Computed values

crystal  case  functional  remark  result
gaseous WCl5(OMe2)  name: pentachloro(dimethyl ether)tungsten  ωB97X-D3(BJ)  -  E_ZPE 2.452 eV
gaseous SiF3(hfac)  name: trifluoro(hexafluoroacetylacetonato)silane  ωB97X-D3(BJ)  -  E_ZPE 2.137 eV
gaseous NO3⁻  singlet, anion of: the neutral radical of the nitrato ligand  ωB97X-D3(BJ)  -  E_ZPE 0.393 eV
gaseous GeCl2(SMe2)⁻  doublet, in loosely held pieces, anion of: dichloro(dimethyl sulfide)germanium  ωB97X-D3(BJ)  -  E_ZPE 2.151 eV
gaseous TaO(OH)3⁺  doublet, cation of: trihydroxooxotantalum  ωB97X-D3(BJ)  -  E_ZPE 1.107 eV; lowest vibrational frequency in the harmonic approximation 115 cm-1; highest harmonic vibrational frequency 3916 cm-1
gaseous Ru(acac)2⁺  quartet, cation of: bis(acetylacetonato)ruthenium  ωB97X-D3(BJ)  -  E_ZPE 6.198 eV
gaseous GaMe(iPr)  name: isopropyl(methyl)gallium  ωB97X-D3(BJ)  -  E_ZPE 3.491 eV
gaseous Sn(hmds)2⁺  doublet, cation of: bis(bis(trimethylsilyl)amido)tin  ωB97X-D3(BJ)  -  E_ZPE 12.543 eV
gaseous WH2F2  name: difluorodihydridotungsten  ωB97X-D3(BJ)  a ground state's spin is unsure  E_ZPE 0.458 eV; lowest vibrational frequency in the harmonic approximation 157 cm-1; highest harmonic vibrational frequency 2088 cm-1
gaseous LiI⁻  doublet, anion of: lithium iodide  ωB97X-D3(BJ)  -  E_ZPE 0.025 eV; vibrational constant ωe 399 cm-1
gaseous InCl2(OMe)  name: dichloro(methoxo)indium  ωB97X-D3(BJ)  -  E_ZPE 1.193 eV; lowest vibrational frequency in the harmonic approximation 49 cm-1; highest harmonic vibrational frequency 3107 cm-1
gaseous InCl(NEt2)  name: chloro(diethylamido)indium  ωB97X-D3(BJ)  -  E_ZPE 3.743 eV
gaseous ZrCl(NMe2)⁻  doublet, anion of: chloro(dimethylamido)zirconium  ωB97X-D3(BJ)  -  E_ZPE 2.218 eV
gaseous CoCl(NH2)  name: amidochlorocobalt  ωB97X-D3(BJ)  -  E_ZPE 0.688 eV; lowest vibrational frequency in the harmonic approximation 51 cm-1; highest harmonic vibrational frequency 3661 cm-1
gaseous B(iPr)Cl2⁺  doublet, cation of: dichloro(isopropyl)borane  ωB97X-D3(BJ)  -  E_ZPE 2.671 eV
gaseous InF3(NHMe2)  name: (dimethylamine)trifluoroindium  ωB97X-D3(BJ)  -  E_ZPE 2.762 eV
gaseous SnMe(vinyl)⁺  doublet, cation of: methyl(vinyl)tin  ωB97X-D3(BJ)  -  E_ZPE 2.104 eV
gaseous ZnEt2(thf)⁻  doublet, in loosely held pieces, anion of: diethyl(tetrahydrofuran)zinc  ωB97X-D3(BJ)  the ion is at best metastable  E_ZPE 6.695 eV
gaseous BiMe2⁻  singlet, anion of: dimethylbismuth  ωB97X-D3(BJ)  -  E_ZPE 1.914 eV
gaseous SiCl(NMe2)2  name: chlorobis(dimethylamido)silicon  ωB97X-D3(BJ)  -  E_ZPE 4.589 eV
gaseous SiMeCl⁺  doublet, cation of: chloro(methyl)silicon  ωB97X-D3(BJ)  -  E_ZPE 1.022 eV; lowest vibrational frequency in the harmonic approximation 77 cm-1; highest harmonic vibrational frequency 3188 cm-1
gaseous SiCl(NH2)3⁺  doublet, cation of: triaminochlorosilane  ωB97X-D3(BJ)  -  E_ZPE 2.213 eV
gaseous SiBr2  name: dibromosilylene  ωB97X-D3(BJ)  -  E_ZPE 0.061 eV
gaseous WHF2⁻  triplet, anion of: difluorohydridotungsten  ωB97X-D3(BJ)  a ground state's spin is unsure  E_ZPE 0.238 eV
gaseous TaF3(NH2)  name: amidotrifluorotantalum  ωB97X-D3(BJ)  -  E_ZPE 0.840 eV; lowest vibrational frequency in the harmonic approximation 110 cm-1; highest harmonic vibrational frequency 3662 cm-1
gaseous dmp  name: 3-dimethylaminopropyl radical  ωB97X-D3(BJ)  -  E_ZPE 4.448 eV
gaseous W(PF3)  name: (trifluorophosphine)tungsten  ωB97X-D3(BJ)  a ground state's spin is unsure  E_ZPE 0.266 eV; lowest vibrational frequency in the harmonic approximation 82 cm-1; highest harmonic vibrational frequency 890 cm-1
gaseous Rh(PF3)2  name: bis(trifluorophosphine)rhodium  ωB97X-D3(BJ)  -  E_ZPE 0.572 eV
gaseous HfF4(SMe2)⁺  doublet, in loosely held pieces, cation of: (dimethyl sulfide)tetrafluorohafnium  ωB97X-D3(BJ)  -  E_ZPE 2.285 eV
gaseous SnMe(NMe2)2  name: bis(dimethylamido)(methyl)tin  ωB97X-D3(BJ)  -  E_ZPE 5.438 eV
gaseous HfCl3(OSiMe3)  name: trichloro(trimethylsiloxo)hafnium  ωB97X-D3(BJ)  -  E_ZPE 3.249 eV
gaseous Te(SiMe3)2⁺  doublet, cation of: bis(trimethylsilyl)tellurium  ωB97X-D3(BJ)  -  E_ZPE 6.136 eV